Computed values

OFR2 run on MoV2Ti (Fm-3m, cubic) finished: mean density of states in a window of roughly ±0.2 eV centred on EF = 1.766 states/eV per atom, average band velocity magnitude at EF = 3.530 10⁵ m/s
PBEsol run on CrMn2Ni (Fm-3m) (remark: doubtful) finished: mean density of states in a window of roughly ±0.2 eV centred on EF = 1.125 states/eV per atom, average band velocity magnitude at EF = 1.985 10⁵ m/s, spin polarization near the Fermi level = -55.56 %, arithmetic mean of the Voigt and Reuss shear moduli = 54.76 GPa, E_VRH = 149.2 GPa, single-crystal elastic constant C11 = 199.9 GPa
HSE06 run on SrNi2Sb2 (P-3m1) finished: mean density of states in a window of roughly ±0.2 eV centred on EF = 0.459 states/eV per atom
HSE06 run on GaIn3Y4Se2 (Pm, monoclinic), +1.6% uniaxial deformation along [010] finished: mean density of states in a window of roughly ±0.2 eV centred on EF = 0.192 states/eV per atom, E(ε) − E(0) = 1.934 meV atom⁻¹, uniaxial stress (+ tensile, − compressive) = 1.593 GPa
PBEsol run on Zn2Cd2LaBa (P-3m1, trigonal) finished: mean density of states in a window of roughly ±0.2 eV centred on EF = 0.882 states/eV per atom, arithmetic mean of the Voigt and Reuss shear moduli = 13.89 GPa, E_VRH = 37.22 GPa, single-crystal elastic constant C11 = 83.86 GPa, single-crystal elastic constant C12 = 38.36 GPa, single-crystal elastic constant C13 = 19.34 GPa
BEEF-vdW run on In3Sr (R-3m, rhombohedral) (remark: doubtful: it relaxed to a cell whose proportions differ from the given one's by over 8%) finished: mean density of states in a window of roughly ±0.2 eV centred on EF = 0.408 states/eV per atom, average band velocity magnitude at EF = 6.726 10⁵ m/s
rev-vdW-DF2 run on IrNiRu2Sr2As4 (C222, orthorhombic), -2.4% biaxial strain parallel to (010) finished: mean density of states in a window of roughly ±0.2 eV centred on EF = 0.523 states/eV per atom, E(ε) − E(0) = 8.825 meV atom⁻¹, ⟨σ∥⟩ (tension positive) = -3.295 GPa
BEEF-vdW run on Zn3TiRh4 (P4/mmm) finished: mean density of states in a window of roughly ±0.2 eV centred on EF = 0.392 states/eV per atom